First-principles data

Compound  Symmetry  System  Functional  Electron affinity [eV]
MgCdZnS3  P63mc  (10-10) surface, 10.3 Å film  LDA  4.19
FrK2As  Fm-3m  (110) surface, 8.8 Å film  r2SCAN  2.33
CsAuTe  -  (001) slab, ~14 Å thick  HSE06  2.11
ordered In0.2Ga0.8P  R3m  (11-20) facet, slab thickness = 3.9 Å  r2SCAN  3.63
CuZn2P2O8  P-1  (001) facet, slab thickness = 6.1 Å  HSE06  5.04
CdHg2ZnS4  P3m1  (11-20) facet, slab thickness = 4.0 Å  HSEsol  3.65
RbCrVCl6  -  (11-20) slab, approximately 9 Å thick, with I on the outermost Cl sites  HSE06  5.38
Ra2TlTaO6  Fm-3m  (110) facet, slab thickness = 6.0 Å  HSE12s  4.45